Simulation summary

| formula | case | method | remark | result |
|---|---|---|---|---|
| amorphous La2O3 | reaction La-O + H2 → La-H + H-O of one molecule with one La-O bond, at one 2.44 Å bond picked for a low transition state, with the attacked La bonded to 6 O, and the leaving O to 4 La at angles of 90°, 119° and 137° to the bond | r²SCAN on r²SCAN+rVV10 geometries | barely checked against measurements; a learned potential made the glass; probably about 0.2 eV too low, to judge by coupled cluster on molecules; the search is unsure in glasses with a metal; the attacked bond doesn't fully break | reaction barrier measured from the free molecule and the empty glass 0.23 eV; reaction barrier measured from the molecule's most stable state beside the bond 0.10 eV |
| Al2SiO5 glass | reaction Al-O + H2 → Al-H + H-O of one molecule with one Al-O bond, one bond chosen for a low-lying TS, d(Al–O) = 1.92 Å, ∠Al–O–Al = 124° and 127° from this bond, 5 O on the attacked Al, 3 Al on the leaving O | rev-vdW-DF2 on r²SCAN+rVV10 geometries | barely checked against measurements; a learned potential made the glass; probably about 0.2 eV too low, to judge by coupled cluster on molecules; the search is unsure in glasses with a metal | reaction barrier measured from the free molecule and the empty glass 0.79 eV; reaction barrier measured from the molecule's most stable state beside the bond 0.96 eV |
| Si30C10O55H30 model of organosilicate glass (SiCOH) with a methyl-to-silicon ratio of 1:3 | reaction Si-CH3 + CH3OH → Si-OCH3 + CH4 of one molecule with one Si-CH3 bond, for one representative 1.84 Å Si–C bond, attacked Si coordinated by 3 O and 1 C, leaving C by 3 H and 1 Si, at 109°, 111° and 112° to the breaking bond | PBE0-D3(BJ) on r²SCAN+rVV10 geometries | barely checked against measurements; the glass is a bond-switching model; probably about 0.2 eV too low, to judge by coupled cluster on molecules | reaction barrier measured from the free molecule and the empty glass 1.67 eV; reaction barrier measured from the molecule's most stable state beside the bond 2.02 eV |
| Si0.5Ge0.5(100)-(2×1), with one Cl on each dimer atom | etch step (*Si)GeCl3 + Cl(g) → *Si• + GeCl4(g) (Cl• breaking the last Ge-Si back bond, from the Ge side; once the site has reacted with 2 Cl2), at a site where one Ge atom starts bonded to Cl at 2.17, Cl at 2.17, Cl at 2.17, Si at 2.52 Å, 1.22 nm² cell | rev-vdW-DF2//r²SCAN+rVV10 | r2SCAN+rVV10 missed its lab check on barriers; includes the strain of a crowded layer; one random arrangement of the alloy; semilocal DFT tends to lower or remove radicals' barriers; without the halogen atom's spin-orbit coupling | apparent activation barrier relative to the separated reactants -0.24 eV |
| amorphous SiOₓ with x = 1.75 (modelled as Si40O70) | reaction Si-O + HBr → Si-Br + H-O of one molecule with one Si-O bond, lowest found in a search over such bonds | rev-vdW-DF2 on r²SCAN+rVV10 geometries | barely checked against measurements; the glass is a bond-switching model; probably about 0.2 eV too low, to judge by coupled cluster on molecules | reaction barrier measured from the free molecule and the empty glass 0.31 eV |
| GeSe2 glass | reaction Se-Se + HBr → Se-Br + H-Se of one molecule with one Se-Se bond, minimum from a search over such bonds | r²SCAN on r²SCAN+rVV10 geometries | barely checked against measurements; a learned potential made the glass; probably about 0.2 eV too low, to judge by coupled cluster on molecules | reaction barrier measured from the free molecule and the empty glass 0.97 eV |
| InGaZnO4 glass | reaction Ga-O + H2O → Ga-OH + H-O of one molecule with one Ga-O bond, mean value for 3 representative bonds | rev-vdW-DF2 on r²SCAN+rVV10 geometries | barely checked against measurements; a learned potential made the glass; probably about 0.2 eV too low, to judge by coupled cluster on molecules; the search is unsure in glasses with a metal; many such bonds gave no path; at some sites the attacked bond doesn't fully break; at some sites it includes a lasting rearrangement of the glass; at some sites a higher saddle may lie on the way | reaction barrier measured from the free molecule and the empty glass 1.54 eV |
| amorphous Na2Si2O5 | reaction Si-O + HF → Si-F + H-O of one molecule with one Si-O bond, at one 1.57 Å bond picked for a low transition state, with the attacked Si bonded to 4 O, and the leaving O to 1 Si and 3 Na at angles of 94°, 99° and 127° to the bond | PBE0-D3(BJ) on r²SCAN+rVV10 geometries | barely checked against measurements; a learned potential made the glass; other bonds change too; probably about 0.2 eV too low, to judge by coupled cluster on molecules; the search is unsure in glasses with a metal; the attacked bond doesn't fully break; a higher saddle may lie on the way | reaction barrier measured from the free molecule and the empty glass -0.63 eV |
| fluorinated (111) facet of bixbyite In2O3 carrying 3.4 F per square nanometre | ligand transfer F* + Al(C2H5)3 → C2H5* + AlF(C2H5)2, which hands C2H5 to a top In atom (originally bonded to 3 O and 3 F), in-plane supercell area: 1.78 nm2 | RPBE//r²SCAN+rVV10 | r2SCAN+rVV10 missed its lab check on barriers; a higher saddle may lie on the way; a lower path may exist; the barrier may be largely the molecule's release from another site | apparent activation barrier relative to the separated reactants 1.03 eV; reverse reaction barrier with the products still adsorbed 1.47 eV |
| amorphous Al3O3N | reaction Al-N + H2 → Al-H + H-N of one molecule with one Al-N bond, at one 1.85 Å bond picked as typical, with the attacked Al bonded to 2 O and 2 N, and the leaving N to 4 Al at angles of 85°, 107° and 125° to the bond | r²SCAN+rVV10 | barely checked against measurements; a learned potential made the glass; other bonds change too; probably about 0.2 eV too low, to judge by coupled cluster on molecules; the search is unsure in glasses with a metal; the attacked bond doesn't fully break | reaction barrier measured from the free molecule and the empty glass 2.63 eV |
| a-SiBCN containing 8 at.% H (Si28B24N54C8H10 cell) | reaction B-N + HBr → B-Br + H-N of one molecule with one B-N bond, attack on B bonded to 2 N and 1 C at one representative 1.43 Å bond, displacing N bonded to 2 B and 1 Si at 107° and 120° to the breaking bond | r²SCAN+rVV10 | barely checked against measurements; the glass is a bond-switching model; this glass's gap and easiest reactions may be those of defects; probably about 0.2 eV too low, to judge by coupled cluster on molecules; the highest of 2 saddles; the attacked bond doesn't fully break | reaction barrier measured from the free molecule and the empty glass 2.23 eV; reaction barrier measured from the molecule's most stable state beside the bond 2.99 eV |
| amorphous Si3N4 with 4.3 F and 4.3 NH per nm² | etch step (*N)SiF3 + Cl(g) → *N• + SiClF3(g) (Cl• breaking the last Si-N back bond, from the Si side; once the site has reacted with 2 HF), Si site, starting bonds (Å): F 1.57, F 1.58, F 1.58, N 1.67, cell 1.16 nm² | RPBE//r²SCAN+rVV10 | r2SCAN+rVV10 missed its lab check on barriers; a higher saddle may lie on the way; its edge-sharing tetrahedra may be unusually reactive; one patch of a glass that a learned potential made; one site of one small amorphous model; semilocal DFT tends to lower or remove radicals' barriers; the surface is metastable, as it has a lower form; without the halogen atom's spin-orbit coupling | apparent activation barrier relative to the separated reactants 0.00 eV |
| amorphous SnO2 | reaction Sn-O + H2O → Sn-OH + H-O of one molecule with one Sn-O bond, at one 2.04 Å bond picked as typical, with the attacked Sn bonded to 7 O, and the leaving O to 3 Sn at angles of 109° and 133° to the bond | r²SCAN on r²SCAN+rVV10 geometries | barely checked against measurements; a learned potential made the glass; probably about 0.2 eV too low, to judge by coupled cluster on molecules; the search is unsure in glasses with a metal | reaction barrier measured from the free molecule and the empty glass 2.59 eV |
| P-doped amorphous SiO2 (PSG) with eight Si atoms for every P atom (simulation cell Si32P4O74) | reaction Si-O + CH3OH → Si-OCH3 + H-O of one molecule with one Si-O bond, minimum from a search over such bonds | PBE0-D3(BJ) on r²SCAN+rVV10 geometries | barely checked against measurements; the glass is a bond-switching model; probably about 0.2 eV too low, to judge by coupled cluster on molecules | reaction barrier measured from the free molecule and the empty glass 0.35 eV |
| (111) surface of silicon with one Br atop every top-layer Si atom | etch step (*Si)3SiBr + Cl(g) → Si-Cl-Si, with the radical bridging the two atoms whose bond has parted (Cl• breaking the Si-Si back bond), in-plane supercell area: 1.15 nm2 | HSE06-D3(BJ)//r²SCAN+rVV10 with a ωB97M-V cluster correction | r2SCAN+rVV10 missed its lab check on barriers; a higher saddle may lie on the way; a lower path may exist; any barrier to the etchant's arrival is left out; semilocal DFT tends to lower or remove radicals' barriers; the saddle covers only a later part of the step; without the halogen atom's spin-orbit coupling | apparent activation barrier relative to the separated reactants 0.75 eV |
| non-crystalline sp² BN | reaction B-N + HCl → B-Cl + H-N of one molecule with one B-N bond, bond selected as typical, B–N distance 1.44 Å, first shell of 3 N for the attacked B and 3 B for the leaving N, B–N–B angles involving the bond 110°, 119° | r²SCAN on r²SCAN+rVV10 geometries | barely checked against measurements; the glass is a bond-switching model; probably about 0.2 eV too low, to judge by coupled cluster on molecules; the highest of 2 saddles; a higher saddle may lie on the way | reaction barrier measured from the free molecule and the empty glass 2.49 eV; reaction barrier measured from the molecule's most stable state beside the bond 1.86 eV |
| Hf2Si2O5N2 glass | reaction Si-O + HBr → Si-Br + H-O of one molecule with one Si-O bond, single site chosen for a low-energy transition state: bond length 1.61 Å, Si under attack with 3 O and 1 N neighbors, departing O with 2 Si neighbors and a bond angle of 176° | PBE0-D3(BJ) on r²SCAN+rVV10 geometries | barely checked against measurements; a learned potential made the glass; probably about 0.2 eV too low, to judge by coupled cluster on molecules; the search is unsure in glasses with a metal; the attacked bond doesn't fully break | reaction barrier measured from the free molecule and the empty glass 1.07 eV |
| α-cristobalite SiO2(101) with 4.9 single silanols per nm² | reaction O-La(iPrCp)2* + O3 → O-La(iPrCp)(iPrCpO3)* (oxidant's insertion; following O-H* + La(iPrCp)3 → O-La(iPrCp)2* + iPrCpH; the grafted La is bonded to two O and two OH of the surface), 1.63 nm² cell | rev-vdW-DF2//r²SCAN+rVV10 | not checked against measurements; a barrierless path may exist; a higher saddle may lie on the way; one determinant describes ozone poorly; the reference surface relaxed to a lower form | relative energy of the transition state (zero = separated reactants) 0.00 eV |
| HfSiO4 glass | reaction Hf-O + HBr → Hf-Br + H-O of one molecule with one Hf-O bond, one typical site with d(Hf–O) = 2.11 Å, CN(attacked Hf) = 6 O, CN(leaving O) = 1 Si + 2 Hf, angles at O = 92° and 135° to this bond | r²SCAN on r²SCAN+rVV10 geometries | barely checked against measurements; a learned potential made the glass; probably about 0.2 eV too low, to judge by coupled cluster on molecules; the search is unsure in glasses with a metal; the attacked bond doesn't fully break | reaction barrier measured from the free molecule and the empty glass 1.94 eV |
| TeO2 glass | reaction Te-O + NH3 → Te-NH2 + H-O of one molecule with one Te-O bond, attack on Te bonded to 4 O, cleaving one 2.12 Å bond to O that bridges 2 Te at 141°, site chosen for low product energy | r²SCAN on r²SCAN+rVV10 geometries | barely checked against measurements; a learned potential made the glass; probably about 0.2 eV too low, to judge by coupled cluster on molecules; the highest of 2 saddles | reaction barrier measured from the free molecule and the empty glass 1.52 eV |
| organosilicate glass (SiCOH) with one methyl group to each Si (modelled as Si22C22O33H66) | reaction Si-CH3 + H2S → Si-SH + CH4 of one molecule with one Si-CH3 bond, at one 1.84 Å bond picked for a low transition state, with the attacked Si bonded to 3 O and 1 C, and the leaving C to 3 H and 1 Si at angles of 111°, 111° and 112° to the bond | rev-vdW-DF2 on r²SCAN+rVV10 geometries | barely checked against measurements; the glass is a bond-switching model; probably about 0.2 eV too low, to judge by coupled cluster on molecules | reaction barrier measured from the free molecule and the empty glass 1.81 eV; reaction barrier measured from the molecule's most stable state beside the bond 2.26 eV |
| amorphous SiO2 with one OH group to six Si (modelled as Si36O75H6) | reaction Si-OH + CH3OH → Si-OCH3 + H2O of one molecule with one Si-OH bond, at one 1.61 Å bond picked as typical, with the attacked Si bonded to 4 O, and the leaving O to 1 H and 1 Si at an angle of 127° to the bond | r²SCAN+rVV10 | barely checked against measurements; the glass is a bond-switching model; probably about 0.2 eV too low, to judge by coupled cluster on molecules; the highest of 2 saddles; a higher saddle may lie on the way | reaction barrier measured from the free molecule and the empty glass 0.99 eV; reaction barrier measured from the molecule's most stable state beside the bond 1.54 eV |
| CaMgSi2O6 glass | reaction Si-O + NH3 → Si-NH2 + H-O of one molecule with one Si-O bond, at one 1.65 Å bond selected for low product energy, attacked Si coordinated by 4 O, leaving O by 1 Si and 2 Mg, its other bonds at 113° and 125° to the breaking bond | PBE0-D3(BJ) on r²SCAN+rVV10 geometries | barely checked against measurements; a learned potential made the glass; probably about 0.2 eV too low, to judge by coupled cluster on molecules; the search is unsure in glasses with a metal | reaction barrier measured from the free molecule and the empty glass 2.12 eV |
| ZrSiO4 glass | reaction Zr-O + NH3 → Zr-NH2 + H-O of one molecule with one Zr-O bond, minimum from a search over such bonds | PBE0-D3(BJ) on r²SCAN+rVV10 geometries | barely checked against measurements; a learned potential made the glass; probably about 0.2 eV too low, to judge by coupled cluster on molecules; the search is unsure in glasses with a metal; the attacked bond doesn't fully break | reaction barrier measured from the free molecule and the empty glass -0.08 eV |